- Al5N3O3 [Pmm2], S substituting for O (2-fold site), 1 in 12: r2SCAN+D3(BJ) calculated largest gap near EF 3.213 eV, calculated energy separation between the highest filled and lowest empty states 3.213 eV